Computed values

compound & space group & case & functional & result \\
\hline
β-MoB & - & partner: GaN(10-10) & r2SCAN+rVV10 & r2SCAN+rVV10 work of adhesion to GaN(10−10) 2.09 J m-2; wetting ratio with the (10−10) surface of GaN calculated using r2SCAN with rVV10 nonlocal correlation 0.33; r2SCAN+rVV10 interface energy with GaN(10−10) 3.15 J m-2 \\
orthorhombic Cr2VC2 & Cmcm & partner: GaN(10-10) & r2SCAN+rVV10 & r2SCAN+rVV10 work of adhesion to GaN(10−10) 2.35 J m-2; wetting ratio with the (10−10) surface of GaN calculated using r2SCAN with rVV10 nonlocal correlation 0.42 \\
trigonal Sc3N2 & P-3m1 & partner: GaN(10-10) & r2SCAN+rVV10 & r2SCAN+rVV10 work of adhesion to GaN(10−10) 3.68 J m-2 \\
eta-Ti3N2 & - & partner: GaN(10-10) & r2SCAN+rVV10 & r2SCAN+rVV10 work of adhesion to GaN(10−10) 2.16 J m-2; wetting ratio with the (10−10) surface of GaN calculated using r2SCAN with rVV10 nonlocal correlation 0.53; r2SCAN+rVV10 interface energy with GaN(10−10) 1.97 J m-2 \\
tetragonal SnTl3Ca4 & P4/mmm & - & r2SCAN+rVV10 & r2SCAN+rVV10 work of adhesion to GaN(10−10) 2.11 J m-2; r2SCAN+rVV10 interface energy with GaN(10−10) 0.71 J m-2; wetting ratio with the (10−10) surface of GaN calculated using r2SCAN with rVV10 nonlocal correlation 1.42 \\